Simulation summary

Crystal & System & Functional & Remark & Zero-point energy change on sublimation [kJ/mol] \\
\hline
sublimation Ga2(dmae)2Cl4(s) → Ga2(dmae)2Cl4(g) & molecular solid crystallizing in P21/c, primitive cell containing 2 formula units & rev-vdW-DF2 & this method missed its lab check on differences between like compounds & -2.4 \\